First-principles data

With r²SCAN, we obtain for the scandium hafnium titanium phosphide ScHfTi2P2 (No. 107) a formation energy of -1.2 eV/atom. Calculations on the barium copper silicide BaCu2Si (No. 194) with PET-MAD-S 1.6 (machine-learned potential) yield a formation energy of -0.3 eV/atom. With DFT-LDA, we obtain for LiZrRhPb intermetallic (No. 216) a formation energy of -0.6 eV/atom. With DFT-LDA, we obtain for Sc2RhPt intermetallic (No. 123) a formation energy of -1.1 eV/atom. Calculations on Sc3Ti3In2 intermetallic (No. 38) with PET-OMat-S (machine-learned potential) yield a formation energy of -0.2 eV/atom. With rMS-RPBEl, we obtain for the gallium aluminum nitride Ga4AlN5 (No. 160) (remark: doubtful: it includes the strain energy of another functional's geometry) a formation energy of -0.5 eV/atom. With GGA-PBEsol, we obtain for PtSn2S3Se3 (No. 156) (remark: doubtful: it includes the strain energy of another functional's geometry) a formation energy of -0.4 eV/atom. With r²SCAN, we obtain for Ta2HfAl9 intermetallic (No. 69) a formation energy of -0.4 eV/atom. With DFT-LDA, we obtain for the strontium calcium phosphide SrCa2P2 (No. 164) (remark: doubtful: it includes the strain energy of another functional's geometry) a formation energy of -1.2 eV/atom. With mBEEF, we obtain for Au2TeS3 (Cc) (remark: doubtful: it includes the strain energy of another functional's geometry) a formation energy of 0.1 eV/atom. With LAK, we obtain for FrBr2 (C2/m) (remark: doubtful: it includes the strain energy of another functional's geometry) a formation energy of -1.5 eV/atom. With r²SCAN, we obtain for Ca2FeO2F2 (I4/mmm) a formation energy of -3.1 eV/atom. Calculations on Sr3Ga2S6 (I4/mmm) with r²SCAN yield a formation energy of -1.6 eV/atom. With GGA-PBEsol, we obtain for AgPtNiZn (I-4m2) a formation energy of -0.1 eV/atom. With RPA@r2SCAN, we obtain for Cu3Ni (Fm-3m) a formation energy of 0.1 eV/atom. Calculations on PdNiP (P-62m) with rMS-RPBEl yield a formation energy of -0.5 eV/atom. With SCAN, we obtain for ZrTaSn (P4/nmm) (remark: doubtful: it includes the strain energy of another functional's geometry) a formation energy of -0.5 eV/atom. With HSE, we obtain for FeCo2In4 intermetallic (No. 139) (remark: doubtful: the cell isn't fully relaxed) a formation energy of 0.1 eV/atom. With RPA@r2SCAN, we obtain for Ta3Mn intermetallic (No. 123) a formation energy of -0.1 eV/atom. Calculations on ScAu4Sn intermetallic (No. 216) with PET-MAD-S 1.6 (machine-learned potential) yield a formation energy of -0.3 eV/atom. With MS-B86bl, we obtain for CsNaSeO4 (No. 82) a formation energy of -1.3 eV/atom. Calculations on Be4SeS3 (No. 107) with RPA@r2SCAN yield a formation energy of -1.1 eV/atom. Calculations on HfTiCAs (No. 187) with rVV10 yield a formation energy of -0.8 eV/atom. With HSE, we obtain for Sr2ScNbO6 (Fm-3m) a formation energy of -3.2 eV/atom.